DFT results

Crystal  Space group  Method  Result  expt.
Li2Pt3Al6  P-3m1  DFT-PBEsol  net magnetization 0.00 Bohr magnetons per atom  -
TlGaSe₂ (thallium gallium selenide)  I4/mcm, no. 140  r2SCAN+rVV10  frequency of the lowest-lying optical mode 19 cm^-1; maximum phonon frequency ω_max at Γ (with NAC) 276 cm^-1; summed width of the hyperbolic frequency windows 78 cm^-1  -
Ag2ZnSnS4  I-4  DFT-r2SCAN  cell volume per atom 23.0 Å^3/atom  -
ScRuGe  P6̄2m, no. 189  DFT-PBEsol  λ⟨ω²⟩ 124 meV²; ω_log 15.4 meV  -
ReTeS  F4̄3m, no. 216  r2SCAN+rVV10  calculated bandgap energy 0.27 eV  -
Cu2WSe4  I-42m  DFT-r2SCAN  calculated bandgap energy 1.44 eV  -
NaNbTe2  P63/mmc  an independent-particle absorption spectrum (r2SCAN+rVV10, shifted to G0W0's gap)  calculated absorption onset offset E_onset − E_g 0.45 eV  -
ThRu₃C  Pm3̄m, no. 221  DFT-r2SCAN  charge-current spin polarization P_j (majority spin positive) 0.0 %  -
CaSi₂H₄I₂  P3m1, no. 156  DFT-r2SCAN  electron DOS mass 0.46 m_0; m*_e along the lightest axis 0.12 m_0; splitting between the lowest and next conduction bands at the conduction band minimum 1.62 eV; valence-band DOS effective mass 1.67 m_0; m_h* along the lightest direction 0.37 m_0; energy separation to the next band at the valence band maximum 0.00 eV  -
SbF4  C2  DFT-HSE06  calculated smallest direct band-gap energy E_g,dir 5.03 eV  -
Ca(N₃)₂ (calcium diazide)  Fddd, no. 70  DFT-r2SCAN  formation enthalpy -0.20 eV/atom  formation enthalpy = 14.6 kJ/mol
ScPd₂Sb  Fm3̄m, no. 225  DFT-r2SCAN  cell volume per atom 17.7 Å^3/atom  -